First-principles data

According to LAK on r²SCAN geometries, an O atom (bonded to 4 In; 3.17 Å from the defect) at interstitial H (charge +1; as a hydroxyl; nearest metals Zn at 2.5 Å, In at 2.6 Å, In at 2.6 Å, In at 3.3 Å and Zn at 3.4 Å) in amorphous In-Ga-Zn-O (In:Ga:Zn = 4:1:1) (remark: such values missed their lab check; a learned potential made the glass) has a C_Q(¹⁷O) of -1.50 MHz.
According to transition-state theory on r²SCAN+rVV10 with PBEsol's prefactor, a single Al adatom at an A step (with a square microfacet), with Ti in every second site of its edge, of Al(111) (remark: this method missed its lab check on barriers; probably depends on the cell's size; the slab's magnetism may be an artefact; the added element's arrangement is assumed; only a scale, as the barrier is under 3 kT) has a per-path rate constant for adatom hopping on the terrace at 250 °C of 4e+11 s⁻¹ and a per-path rate constant for adatom hopping on the terrace at 400 °C of 7.7e+11 s⁻¹.